| compound | space group | system | functional | remark | result |
|---|---|---|---|---|---|
| TaMnAl<sub>10</sub> | P312, trigonal | - | DFT (PBEsol) | - | near-Fermi-level density of states (DOS, window half-width ≈ 0.4 eV) 0.277 states/eV per atom |
| Ge4Si5C5 | Cm | -3.6% uniaxial strain along [100] | DFT (PBE) | - | near-Fermi-level density of states (DOS, window half-width ≈ 0.4 eV) 0.139 states/eV per atom |
| HfTi5N6 | C2/m | - | TPSS | - | near-Fermi-level density of states (DOS, window half-width ≈ 0.4 eV) 0.396 states/eV per atom |
| Ti3P-type Ta<sub>3</sub>Si | - | uniaxially strained by -0.8% along [001] | r2SCAN meta-GGA | - | near-Fermi-level density of states (DOS, window half-width ≈ 0.4 eV) 0.549 states/eV per atom; energy difference ΔE with respect to the unstrained lattice 0.939 meV atom⁻¹; stress along the uniaxial loading direction (positive for tension) -2.103 GPa |
| NbW<sub>3</sub>S<sub>8</sub> | Pmm2, orthorhombic | (010) biaxial strain, ε = +2.4% | GFN1-xTB (tight binding) | - | near-Fermi-level density of states (DOS, window half-width ≈ 0.4 eV) 0.320 states/eV per atom; energy difference ΔE with respect to the unstrained lattice 12.47 meV atom⁻¹; ⟨σ<sub>∥</sub>⟩ (tension positive) 4.567 GPa |
| Si8C7Ge | Pm | +2.25% uniaxial strain along [001] | PBE+D3 | - | near-Fermi-level density of states (DOS, window half-width ≈ 0.4 eV) 0.087 states/eV per atom |
| HfMoTe<sub>4</sub> | Pmn2<sub>1</sub>, orthorhombic | - | LDA (VWN) | - | near-Fermi-level density of states (DOS, window half-width ≈ 0.4 eV) 0.539 states/eV per atom |
| lithium titanium disulfide (LiTiS<sub>2</sub>) | C2/m, monoclinic | fixed LiCrS<sub>2</sub> cell | DFT (PBE) | - | near-Fermi-level density of states (DOS, window half-width ≈ 0.4 eV) 0.462 states/eV per atom |
| LiLaVO<sub>4</sub> | P4/nmm, tetragonal | spin-paired calculation | r2SCAN+rVV10 | doubtful | near-Fermi-level density of states (DOS, window half-width ≈ 0.4 eV) 0.414 states/eV per atom |
| InB7N8 | Imm2 | - | PBE+D3(BJ) | - | near-Fermi-level density of states (DOS, window half-width ≈ 0.4 eV) 0.045 states/eV per atom |
| Au5CuSn6 | P-3m1 | -0.8% biaxial strain in the (0001) plane | r2SCAN meta-GGA | - | near-Fermi-level density of states (DOS, window half-width ≈ 0.4 eV) 0.319 states/eV per atom; energy difference ΔE with respect to the unstrained lattice 1.517 meV atom⁻¹; ⟨σ<sub>∥</sub>⟩ (tension positive) -1.342 GPa |
| CoNi<sub>4</sub>Si<sub>10</sub> | C2/m, monoclinic | (001) biaxial strain, ε = -0.5% | DFT (PBEsol) | - | near-Fermi-level density of states (DOS, window half-width ≈ 0.4 eV) 0.220 states/eV per atom; energy difference ΔE with respect to the unstrained lattice 0.510 meV atom⁻¹; ⟨σ<sub>∥</sub>⟩ (tension positive) -1.051 GPa |
| NbWMo<sub>2</sub>Se<sub>8</sub> | P3m1, trigonal | external pressure of 6 GPa | DFT-LDA | - | near-Fermi-level density of states (DOS, window half-width ≈ 0.4 eV) 0.212 states/eV per atom |
| Mo3ReS8 | P-6m2, No. 187 | - | optB88-vdW | - | near-Fermi-level density of states (DOS, window half-width ≈ 0.4 eV) 0.281 states/eV per atom |
| Ta<sub>4</sub>MnS<sub>8</sub> | P6<sub>3</sub>/mmc, hexagonal | (0001) biaxial strain, ε = +1.2% | DFT (PBE) | doubtful | near-Fermi-level density of states (DOS, window half-width ≈ 0.4 eV) 0.358 states/eV per atom; electron spin polarization in an energy window around E<sub>F</sub> 22.62 % |
| Mo<sub>5</sub>B<sub>6</sub> | Cmmm, orthorhombic | - | r2SCAN meta-GGA | - | near-Fermi-level density of states (DOS, window half-width ≈ 0.4 eV) 0.378 states/eV per atom |
| Ca<sub>3</sub>LaSi<sub>8</sub> | P-4m2, tetragonal | fixed Ca<sub>3</sub>LaGe<sub>8</sub> cell | optB88-vdW | doubtful | near-Fermi-level density of states (DOS, window half-width ≈ 0.4 eV) 0.339 states/eV per atom |
| HfZrAs<sub>2</sub>P<sub>2</sub> | Pm, monoclinic | ε = +2.4% along [100], all other strain components zero | SCAN | - | near-Fermi-level density of states (DOS, window half-width ≈ 0.4 eV) 0.143 states/eV per atom |
| MoSiC<sub>2</sub> | P3m1, trigonal | P3m1 ordering, 12% unlike pairs | DFT (PBEsol) | - | near-Fermi-level density of states (DOS, window half-width ≈ 0.4 eV) 0.406 states/eV per atom |
| Ir<sub>2</sub>Ni<sub>6</sub>GeSi<sub>7</sub> | Pm, monoclinic | (001) biaxial strain, ε = +1% | LAK | - | near-Fermi-level density of states (DOS, window half-width ≈ 0.4 eV) 0.250 states/eV per atom |
| Nb<sub>2</sub>WMoO<sub>8</sub> | C2/m, monoclinic | (100) biaxial strain, ε = +2.4% | RPBE+U | - | near-Fermi-level density of states (DOS, window half-width ≈ 0.4 eV) 0.342 states/eV per atom; electron spin polarization in an energy window around E<sub>F</sub> -47.22 %; maximum site-projected spin moment 2.427 Bohr magnetons |
| HfTi<sub>3</sub>Si<sub>4</sub> | Pmma, orthorhombic | - | DFT (PBE) | - | near-Fermi-level density of states (DOS, window half-width ≈ 0.4 eV) 0.555 states/eV per atom |
| NbMnB<sub>2</sub> | Amm2, orthorhombic | spin-paired calculation | DFT (PBEsol) | - | near-Fermi-level density of states (DOS, window half-width ≈ 0.4 eV) 0.875 states/eV per atom |
| Cu<sub>2</sub>SSe | P3m1, trigonal | (100) biaxial strain, ε = -2% | DFT (PBEsol) | - | near-Fermi-level density of states (DOS, window half-width ≈ 0.4 eV) 0.340 states/eV per atom; energy difference ΔE with respect to the unstrained lattice 4.131 meV atom⁻¹; ⟨σ<sub>∥</sub>⟩ (tension positive) -1.856 GPa |